HfTiZr₂O₈ in Imm2 / PBEsol / cell volume per atom: 12.0 Å³ per atom
Cd₂Sn₂SSe₃ in R3m, in the Sn₂Ge₂SSe₃ lattice / HSEsol (remark: doubtful: the gap is so narrow that the bands may be crossed or inverted) / computed minimum direct band gap: 0.679 eV